Simulation summary

Calculations on the reaction Cu(dmap)2* → Cu(dmap)* + dmap* on Al-terminated θ-CuAl2(001) precovered with 15.9 Al per nm² (1.83 nm² cell, dmap: 1-dimethylamino-2-propoxide) with RPBE//rev-vdW-DF2 (remark: an adsorbed state may be short-lived; the surface itself rearranges) yield an energy barrier for the surface reaction from the adsorbed initial state of 0.29 eV. Calculations on the reaction CCHCHC* → 2 CHC* on Ru(10-15) with rev-vdW-DF2 (remark: this method missed its lab check) yield an energy barrier for the surface reaction from the adsorbed initial state of 0.84 eV. With RPBE//rev-vdW-DF2, we obtain for the reaction CN* → C* + N* on Si-terminated C49-TiSi2(021) (axes a < c < b) an energy barrier for the surface reaction from the adsorbed initial state of 0.71 eV. With rev-vdW-DF2, we obtain for scission of surface-bound Ir(CH2CHCH2)(CH2CHCH) into surface-bound Ir(CH2CHCH2) and CH2CHCH on the Al/Ir termination of IrAl(110) (remark: this method missed its lab check) an energy barrier for the surface reaction from the adsorbed initial state of 1.27 eV. With RPBE//rev-vdW-DF2, we obtain for the reaction AlH(iPr-amd)* → Al(iPr-amd)* + H* on Co(0001) (iPr-amd: N,N'-diisopropylacetamidinate) an energy barrier for the surface reaction from the adsorbed initial state of 0.20 eV. With optB88-vdW//rev-vdW-DF2, we obtain for the reaction Ta(NH)Cl4* → TaNCl4* + H* on N-terminated ε-TaN(10-11) (remark: the same calculation in rev-vdW-DF2 missed its lab check; a bond is so stretched that an adsorbate may be little more than its pieces; the barrier may be far too high, as the path may not begin at the reactant's lowest pose) an energy barrier for the surface reaction from the adsorbed initial state of 2.02 eV. With r2SCAN+rVV10//rev-vdW-DF2, we obtain for the reaction Rh(acac)(cod)* → Rh(cod)* + acac* on Rh(111) precovered with 0.6 acac per nm² (1.57 nm² cell, acac: acetylacetonate, cod: 1,5-cyclooctadiene) (remark: the same calculation in rev-vdW-DF2 missed its lab check on clean surfaces' barriers; DFT didn't follow the whole path; the slab's lower magnetic state isn't used) an energy barrier for the surface reaction from the adsorbed initial state of 0.44 eV and an energy of the activated complex relative to the reactant in the gas phase of -2.90 eV. With optB88-vdW//rev-vdW-DF2, we obtain for the reaction cyclo[CH2CH2CH2CHCH2CH2CHCH]* → cod* + H* on Si-terminated IrSi(011) (axes b < a < c) (cod: 1,5-cyclooctadiene) (remark: the same calculation in rev-vdW-DF2 missed its lab check) an energy barrier for the surface reaction from the adsorbed initial state of 1.18 eV.